Simulation summary

crystal, symmetry, system, method, remark, result
"(0001) surface of fluorinated α-Al₂O₃, 15.3 F atoms/nm²", -, "ligand transfer F* + CH3COCl → Cl* + CH3COF, which hands Cl to a top Al atom (originally bonded to 3 O and 3 F), cell area 1.37 nm²", r²SCAN+rVV10, the saddle covers only part of the step, "Cl-Al distance at the transition state (a bond that the reaction forms) 2.22 Å; C-F distance at the transition state (a bond that the reaction forms) 2.70 Å; C-Cl distance at the transition state (a bond that the reaction breaks) 2.40 Å; F-Al distance at the transition state (a bond that the reaction breaks, shorter of two) 1.70 Å; F-Al distance at the transition state (a bond that the reaction breaks, longer of two) 1.92 Å; lower bound on the transition state's imaginary frequency 83 cm-1"
H diffusion along the coincidence interface of Ir(111) with Al-terminated α-Al2O3(0001), -, "matched at 3:1 surface cells, rotated by 30°, Al2O3 strained by -1.1% and -1.1%", DFT-PBEsol, the same calculation in r2SCAN missed its lab check; an idealized interface; the cell's two interfaces act on each other across the thin layer, energy of the substitutional H above the most stable state of H there 0.82 eV; energy of the interstitial H above the most stable state of H there 0.00 eV
"Si₂Cl₆* ⟶ SiCl₂SiCl₃* + Cl* on a 7.4 nm⁻² Cl-precovered, Si-terminated Mo₃Si(110) surface", -, A = 1.35 nm², harmonic transition-state theory on rev-vdW-DF2, "this method missed its lab check on clean surfaces' barriers; the barrier may be too high, as the path starts above the reactants' lowest state; the layer rearranges into a higher form than its reference, and a lower one may exist; may be too fast, as any rise to the separated fragments isn't counted", "log10 of the forward rate constant in s⁻¹ (200 °C) -11.2; log10 of the forward rate constant in s⁻¹ (300 °C) -7.2; log10 of the forward rate constant in s⁻¹ (400 °C) -4.4; log10 of the reaction probability per collision from the gas (300 °C, if the layer doesn't block it) -20.6"
rock-salt MgO co-substituted on the Mg site by 1 B and 1 Li in 16 formula units, -, "most stable configuration found, fully relaxed, monoclinic Cm, pseudocubic a ≤ b ≤ c", DFT (LDA), the same calculation in PBEsol on the r2SCAN+rVV10 structure missed its lab check, optical permittivity along a 3.11; optical permittivity along b 3.11; optical permittivity along c 3.12
the aqueous cleavage of the Al-N bond of AlCl2(H2O)-NH2 (a cluster model of AlN) by acid hydrolysis with H3O⁺, -, "3 further explicit waters, etchant at 1 mol/L, hydrolysis", ωB97M-V/SMD//B3LYP-D4, "this method missed its lab check; the metal has fewer neighbors than in many solids, so may react far more easily than its film; the metal may hold too few waters; ωB97M-V's barriers on metals are below measured ones", gas-phase electronic part of the Gibbs energy barrier at 25 °C 30.6 kJ/mol; continuum solvation part of the Gibbs energy barrier at 25 °C 41.7 kJ/mol; zero-point part of the Gibbs energy barrier at 25 °C -9.6 kJ/mol; thermal enthalpy part of the Gibbs energy barrier at 25 °C 1.1 kJ/mol; entropic (-TΔS) part of the Gibbs energy barrier at 25 °C -4.1 kJ/mol
diamond cubic elemental silicon, Fd3̄m, "pair made of a chromium interstitial defect and substitutional gold (Crᵢ–Au_{Si}), charge -1, spin 2, about Cs symmetry, nucleus: Si with 3 Si at 2.34 to 2.36 Å, 1 Au at 2.48 Å and 1 Cr at 2.68 Å, 2.68 Å from the atom with the most spin, mean of 2 alike", PBEsol on HSE06 geometries, not a gapped ground state in this method; sensitive to the k-mesh, net spin on the atom (in its Voronoi cell) -0.018 electrons
wurtzite gallium mononitride, -, "iridium interstitial defect (Irᵢ), charge +2, spin 1/2, about Cs symmetry, nucleus: Ir with 3 N at 1.74 to 2.18 Å and 4 Ga at 2.33 to 2.73 Å, part of the defect and with the most spin", DD-PBE0 on HSE06 geometries, "transition-metal guests' couplings missed their lab check; this charge is never the stable one; much of the isotropic part may be the PAW potential's error; the PAW potential made test molecules' isotropic parts too large; the orbital term is left out, and may be large; the isotropic part lacks core polarization", isotropic ¹⁹³Ir hyperfine coupling a -17.0 MHz
non-crystalline Hf₂Si₂O₅N₂, -, "one triplet O2 molecule, lowest-energy interstitial site of one cell, centre 2.42 Å from the nearest pristine host atom, shortest contact with the host O···Hf 2.28 Å, static configuration", r²SCAN+rVV10, "a learned potential made the glass; the search can miss sites where the gas takes an electron or reacts; the gas is partly an ion, which semilocal DFT favours; some of the gas's spin passes to the glass", Bader charge of the molecule -0.60 e; share of the free molecule's spin that stays on it 0.62; bond length in the molecule 1.298 Å; largest displacement of an atom of the glass 0.20 Å; strain energy of the glass 0.57 eV
rutile TiO2 with 3 P for Ti and 1 Li for Ti in 16 formula units, -, "lowest arrangement found, stress-free, space group P1, the ideal rutile cell's axes a ≤ b", DFT (LDA), "the same calculation in r2SCAN+rVV10 missed its lab check; the rutile cell can't hold a distortion that may lower it; the cell is polar, so this may be a frozen ferroelectric's response; undoped rutile TiO2 comes out much too soft", soft-mode frequency along a 85 cm-1; soft-mode frequency along b 85 cm-1; soft-mode frequency along c 241 cm-1; soft-mode share of the ionic permittivity along a 0.19; soft-mode share of the ionic permittivity along b 0.24; soft-mode share of the ionic permittivity along c 0.09
reaction Al(N(CH3)2)(hfac)* → Al(N(CH3)2)* + hfac* on Al/Cu-terminated η2-CuAl(001) (axes b < c < a), -, hfac: hexafluoroacetylacetonate, harmonic transition-state theory on rev-vdW-DF2, "this method missed its lab check on barriers; the barrier may be too low, as DFT didn't follow the whole path", "log10 of the forward rate constant in s⁻¹ (200 °C) -2.0; log10 of the forward rate constant in s⁻¹ (300 °C) 0.8; log10 of the forward rate constant in s⁻¹ (400 °C) 2.7; log10 of the backward rate constant in s⁻¹ (300 °C, per site at unit coverages) 7.0"
NH₃* → NH₂* + H* on Ru(0001) at a precoverage of 1.3 COD per nm², -, "1.59 nm² cell, cod: 1,5-cyclooctadiene", RPBE//rev-vdW-DF2, not checked against measurements, reaction energy (each species adsorbed separately) -0.08 eV
regular Ge-Ge bond with added NH near the interface of GeO2 on Ge(001), -, distance from interface 1 into the Ge: 1.1 Å, DFT-HSE06, one site in one model, net spin moment (charge state 0) 0.00 μB
amorphous InGaO_x (In/Ga = 1/1), -, "O atom (bonded to 2 In and 1 Ga; 2.77 Å from the defect) at an O vacancy holding two H (charge 0; as two H on metals; the missing O was bonded to 2 In and 2 Ga; nearest metals Ga at 2.2 Å, Ga at 2.2 Å, In at 2.3 Å, In at 2.8 Å and In at 3.4 Å)", HSE06 on r²SCAN geometries, "such values missed their lab check; a learned potential made the glass; the sign means little, as η is near 1", quadrupole coupling C_Q of ¹⁷O 4.30 MHz
ordered Hf₀.₅Zr₀.₅O₂, Pc, "pair made of a tungsten substitutional on hafnium and a scandium substitutional on hafnium (W_{Hf}–Sc_{Hf}), polar orthorhombic phase, Hf and Zr in alternate (001) planes, charge 0, spin 1/2, about C1 symmetry, nucleus: Sc with 7 O at 2.06 to 2.49 Å, part of the defect, 3.57 Å from the atom with the most spin", DFT-HSE06, not checked against measurements, quadrupole coupling eQVzz/h of ⁴⁵Sc -15.4 MHz; field-gradient asymmetry η 0.69
"hydroxylated bixbyite Y2O3(111), with 3.1 bridging OH per nm²", -, "etch step *Y + *OH + HCl(g) + H2O(g) → *Y-Cl + H2O(g) + H2O(g) (HCl turning OH into H2O, with H2O as the proton's relay), 1.94 nm² cell", rev-vdW-DF2//r²SCAN+rVV10, not checked against measurements, "co-adsorption energy of both molecules before reaction (negative if bound) -0.92 eV; reaction energy (from the separated reactants to the separated products) -0.99 eV; reaction energy (from the separated reactants to the adsorbed products, before desorption) -2.49 eV; desorption energy of both gaseous products 1.50 eV"
zirconium(IV) silicate (ZrSiO₄), I4₁/amd, "pair made of a vacancy on the oxygen sublattice and a fluorine substitutional on oxygen (V_{O}–F_{O}), charge -2, spin 1/2, about Cs symmetry, nucleus: Zr with 6 O at 2.11 to 2.33 Å and 1 F at 2.26 Å, 3.38 Å from the atom with the most spin", DD-PBE0 on HSE06 geometries, not checked against measurements, quadrupole coupling eQVzz/h of ⁹¹Zr -27.4 MHz